## Lu2O2Se (P-3m1)
r²SCAN shifted to the HSE06 gap results
refractive index extrapolated to infinite wavelength: 2.29
ion-clamped dielectric constant: 5.25
n at 589 nm: 2.36
birefringence in the long-wavelength limit: 0.032
birefringence at 589 nm: 0.033
reciprocal dispersive power: 25

## Al7S10 (R32)
r²SCAN shifted to the HSE06 gap results
refractive index extrapolated to infinite wavelength: 2.13
ion-clamped dielectric constant: 4.53
n at 589 nm: 2.20
birefringence in the long-wavelength limit: 0.010
birefringence at 589 nm: 0.012
reciprocal dispersive power: 23